Calculated properties

Q: What does BEEF-vdW give for Pb2CdSnTe4 in P4mm?
A: The DOS near EF (about ±0.2 eV) is 0.096 states/eV per atom.

Task: estimate the r2SCAN result for a (010) film of Sc3Sb2Te (about 12 Å thick ({110} on the underlying cubic axes), with Nb for the outermost Sb).
Answer: DOS near EF (about ±0.2 eV) 1.169 states/eV per atom

Q: What does HSE06 give for the (10-10) surface of Rh2Co in P-3m1 (4.6 Å film)?
A: The DOS near EF (about ±0.2 eV) is 0.432 states/eV per atom, the spin polarization near EF is -22.88 % and the largest local magnetic moment (spin contribution) is 2.314 Bohr magnetons.

Task: estimate the HSE06 result for the (100) surface of B19 MoRh in Pmma (11.0 Å film).
Answer: DOS near EF (about ±0.2 eV) 0.666 states/eV per atom

Q: What does PBEsol give for tetragonal CaRu2C2 (100) in I4/mmm, #139 (slab thickness = 5.7 Å)?
A: The DOS near EF (about ±0.2 eV) is 0.477 states/eV per atom.

Task: estimate the PBEsol result for tetragonal V2MoO6 (001) in P4_2/mnm, #136 (slab thickness = 12.3 Å).
Answer: DOS near EF (about ±0.2 eV) 0.617 states/eV per atom, spin polarization near EF 21.24 % and largest local magnetic moment (spin contribution) 0.816 Bohr magnetons

Task: estimate the HSE06 result for rhombohedral MgPt2Zn2Ga2 (11-20) in R-3m, #166 (slab thickness = 4.3 Å).
Answer: DOS near EF (about ±0.2 eV) 0.398 states/eV per atom

Task: estimate the HSE06 result for tetragonal AgCuAl3 (110) in I4mm, #107 (slab thickness = 4.0 Å) (remark: doubtful).
Answer: DOS near EF (about ±0.2 eV) 0.349 states/eV per atom

Q: What does v2-sregTM give for the (100) surface of Co2NiAl5 in I4mm (5.9 Å film)?
A: The DOS near EF (about ±0.2 eV) is 0.592 states/eV per atom.

Task: estimate the LDA result for tetragonal RhAu2Zn3 (110) in P4/mmm, #123 (slab thickness = 8.6 Å) (remark: doubtful).
Answer: DOS near EF (about ±0.2 eV) 0.358 states/eV per atom

Task: estimate the BEEF-vdW result for the (10-10) surface of CoCuSn6 in R-3 (3.5 Å film).
Answer: DOS near EF (about ±0.2 eV) 0.555 states/eV per atom

Q: What does HSE06 give for tetragonal MnPd4Al5 (110) in P4/mmm, #123 (slab thickness = 8.5 Å)?
A: The DOS near EF (about ±0.2 eV) is 0.289 states/eV per atom and the largest local magnetic moment (spin contribution) is 4.151 Bohr magnetons.

Task: estimate the r2SCAN result for hexagonal Y3RhGa3Si2 (10-10) in P-62m, #189 (slab thickness = 17.7 Å).
Answer: DOS near EF (about ±0.2 eV) 0.330 states/eV per atom

Q: What does PBEsol give for monoclinic MoIr5 (100) in C2/m, #12 (slab thickness = 12.2 Å)?
A: The DOS near EF (about ±0.2 eV) is 1.007 states/eV per atom.

Task: estimate the HSE06 result for rhombohedral Zr5C4 (10-11) in R-3m, #166 (slab thickness = 11.5 Å).
Answer: DOS near EF (about ±0.2 eV) 0.356 states/eV per atom

Q: What does TM give for hexagonal Ti4GaSn in P-6m2, #187?
A: The DOS near EF (about ±0.2 eV) is 0.986 states/eV per atom.

Task: estimate the r2SCAN result for the (10-11) surface of IrRh4 in R-3m (4.6 Å film).
Answer: DOS near EF (about ±0.2 eV) 1.795 states/eV per atom

Q: What does PBEsol give for tetragonal Ag8Al (001) in I4/mmm, #139 (slab thickness = 8.1 Å) (remark: doubtful: the k-mesh, or the interpolation on it, may be too coarse)?
A: The DOS near EF (about ±0.2 eV) is 0.392 states/eV per atom.

Q: What does WC give for tetragonal Rh2Pt in I4/mmm, #139?
A: The DOS near EF (about ±0.2 eV) is 1.583 states/eV per atom and the average vF is 4.234 10⁵ m/s.

Q: What does r2SCAN+D3(BJ) give for 4H-Ag (11-20) (slab thickness = 7.2 Å) (remark: doubtful)?
A: The DOS near EF (about ±0.2 eV) is 0.203 states/eV per atom.

Q: What does vdW-DF3-opt1 give for monoclinic Au3Ag2CuIn2 (010) in Cm, #8 (slab thickness = 7.5 Å)?
A: The DOS near EF (about ±0.2 eV) is 0.301 states/eV per atom.

Task: estimate the rVV10 result for a 2D sheet of monoclinic Zr2Sn3S5Se5 in Cm, #8 (2-layer stack).
Answer: DOS near EF (about ±0.2 eV) 0.170 states/eV per atom

Q: What does vdW-DF2 give for tetragonal Sc3Zr (110) in P4/mmm, #123 (slab thickness = 9.0 Å)?
A: The DOS near EF (about ±0.2 eV) is 2.005 states/eV per atom.

Q: What does MS-PBEl give for rhombohedral Mg4Au2Sn (10-11) in R-3m, #166 (slab thickness = 11.9 Å)?
A: The DOS near EF (about ±0.2 eV) is 0.348 states/eV per atom.

Q: What does PBEsol give for orthorhombic VS (110) in Pnma, #62 (slab thickness = 5.5 Å)?
A: The DOS near EF (about ±0.2 eV) is 0.846 states/eV per atom, the spin polarization near EF is 2.62 % and the largest local magnetic moment (spin contribution) is 1.293 Bohr magnetons.

Task: estimate the LDA result for orthorhombic Ca3Al2Si2 in Immm, #71.
Answer: DOS near EF (about ±0.2 eV) 0.299 states/eV per atom

Task: estimate the rVV10 result for a 2D sheet of monoclinic PdTa2Te6 in C2/m, #12 (1 ML).
Answer: DOS near EF (about ±0.2 eV) 0.273 states/eV per atom

Q: What does PBEsol give for tetragonal VWSn (101) in I4/mmm, #139 (slab thickness = 6.2 Å)?
A: The DOS near EF (about ±0.2 eV) is 0.969 states/eV per atom.

Q: What does HSEsol+SOC give for tetragonal Ti4IrRh (101) in P4/mmm, #123 (slab thickness = 5.8 Å)?
A: The DOS near EF (about ±0.2 eV) is 0.653 states/eV per atom.

Task: estimate the HSE06 result for a film with its surfaces parallel to the (010) planes of W2Ga2Al7 (~12 Å thick, indexed on the ordered crystal's axes).
Answer: DOS near EF (about ±0.2 eV) 0.393 states/eV per atom

Task: estimate the PBEsol result for rhombohedral Ta3W (0001) in R-3m, #166 (slab thickness = 5.6 Å).
Answer: DOS near EF (about ±0.2 eV) 1.008 states/eV per atom

Q: What does r2SCAN give for tetragonal FePt2Au (110) in P4/mmm, #123 (slab thickness = 3.9 Å)?
A: The DOS near EF (about ±0.2 eV) is 0.628 states/eV per atom, the spin polarization near EF is -41.10 % and the largest local magnetic moment (spin contribution) is 3.544 Bohr magnetons.